interstitial H near the interface of SiO2 on relaxed Si0.25Ge0.75(001), 1.5 Å into the amorphous SiO2 from interface 2, bonded to 1 O at charge +1, bonded to 1 Si at charge -1 by r2SCAN (remark: one site in one model; shallow levels aren't counted; the H stays a proton, with its electrons on the stack's own atoms; its depth differs with its charge) => most stable defect charge state with the Fermi energy at the valence-band maximum of Si0.25Ge0.75 1 e, stable defect charge state at E_F = E_C of Si0.25Ge0.75 -1 e